Computed values

crystal  space group  system  functional  remark  result  experiment
VTa₃C₄  Pmmm, #47  -  PBEsol  -  enthalpy of formation -0.61 eV/atom  -
GaIn₆PAs₆  Imm2, #44  strained +2.4% in shear between [010] and [001]  PBE  -  total energy per atom referenced to zero strain 1.787 meV/atom; shearing stress 0.846 GPa  -
WMnAu₄O₆  P-1, #2  -  r2SCAN  -  maximum site-projected spin moment 2.910 μB  -
Ba₂SiVS₆  P-3m1, #164  -  PBE  -  enthalpy of formation -1.41 eV/atom  -
AlAgPt₂Mo₁₂  P2/m, #10  -3% (010) biaxial strain  EAM (force field)  -  total energy per atom referenced to zero strain 43.90 meV/atom; mean in-plane stress (negative in compression) -14.93 GPa  -
Nb₄Li₂O₁₁  C2/m, #12  external pressure of 3 GPa  rev-vdW-DF2  doubtful  electron effective mass m* 1.22 m0  -
hexagonal MoP  -  -  optB88-vdW  -  enthalpy of formation -0.62 eV/atom  -
orthorhombic MgGeN₂  -  ε_biax = -2.25% in the (001) plane, all other strains zero  PET-OMAD-S (machine-learned potential)  -  total energy per atom referenced to zero strain 14.79 meV/atom; mean in-plane stress (negative in compression) -9.393 GPa  -
Ga₂AlAs₂Bi  I-4m2, #119  -  PBE  -  mean atomic volume 26.6 Å3/atom  -
FeCo  Fd-3m, #227  -  r2SCAN  doubtful  magnetic moment per atom 2.19 Bohr magnetons per atom  FeCo (Pm-3m): saturation moment per atom = 2.5 μB (0 K)
CrLaKO₄  Cmme, #67  -  r2SCAN  -  magnetic moment per atom 0.00 Bohr magnetons per atom  -
WHfS₄  C2/m, #12  -  rev-vdW-DF2  -  mass per unit volume 6.977 g/cm³; avg. NN distance rNN 2.458 Å; a-axis length 13.06 Å; b 3.384 Å; length of lattice vector c 5.896 Å; cell angle beta (conventional cell) 116.3 deg  -
LaMg2Al3  P6/mmm  on the lattice of LaPd2Al3  PBE  -  N(E) within ~0.2 eV of EF 0.417 states/eV per atom  -
Mo₂TiTa  P2/m, #10  -  PET-MAD-S 1.6 (machine-learned potential)  without LO-TO splitting  highest Γ-point phonon frequency 249 cm^-1  -
AlInN₂  Pmc2₁, #26  -  PBEsol  -  ΔE vs. P3m1 order -81.21 meV/atom  -
In₃Ni₂  P-3m1, #164  -  r2SCAN+rVV10  -  calculated band gap 0.00 eV  -
GaCu₂Sr  R-3m, #166  uniaxial strain ∥ [0001]: +1%  WC  -  calculated band gap 0.00 eV  -
ZrHfSi₂  Cmmm, #65  -  r2SCAN  doubtful: it includes the strain energy of another functional's geometry  enthalpy of formation -0.50 eV/atom  -
Co₉Fe  P-6m2, #187  uniaxial strain ∥ [1-100]: +4.5%  PBE  -  magnetic moment per atom 1.70 Bohr magnetons per atom  -
Sr6SiGeO2  Pmma  Pmma order with 67% unlike pairs  PBE  -  mass per unit volume 4.170 g/cm³; avg. NN distance rNN 2.688 Å; a-axis length 10.17 Å; b 7.160 Å; length of lattice vector c 7.201 Å  -
SnSi₃Ge₄  P-43m, #215  -  LDA  -  mean atomic volume 22.4 Å3/atom  -
Sn₂ScKO₆  P4/mmm, #123  -  PBEsol  -  orientationally averaged effective hole mass (harmonic average) 1.464 m0  -
ZrSSe  P-3m1  -  PBE  doubtful  N(E) within ~0.2 eV of EF 0.216 states/eV per atom  -
Pb₄Se₃Te  R-3m, #166  -  PBEsol  -  calculated minimum direct energy gap 0.302 eV  -
Cu₂LiCsCl₆  I-4m2, #119  external pressure of 1.5 GPa  PBEsol  -  N(E) within ~0.2 eV of EF 0.216 states/eV per atom  -
Zn₃Cd₂MgO₆  Cm, #8  -  PBEsol  -  orientationally averaged effective hole mass (harmonic average) 0.346 m0  -
Sn₂Rb₂Cl₃I₃  Pmmm, #47  -  PET-OMat-S (machine-learned potential)  -  mean atomic volume 42.3 Å3/atom  -
V₂O₅  -  2D sheet, ε = +2.4% along the shortest lattice translation, zero transverse strain  PBE  -  calculated minimum direct energy gap 2.331 eV  -
Li₃AlAs₂Mo₂O₁₄  P-1, #2  -  PBE  -  largest Li–ligand distance in the first coordination shell 2.339 Å  -
Sn₃BaO₄  Cm, #8  -  r2SCAN+rVV10  -  enthalpy of formation -1.66 eV/atom  -
SnTiPb₂O₆  R3m, #160  -  PBE  doubtful  electron effective mass m* 0.42 m0  -
Ti₂PbCaO₆  Pmm2, #25  -  PBEsol  doubtful  length of lattice vector c 4.468 Å  -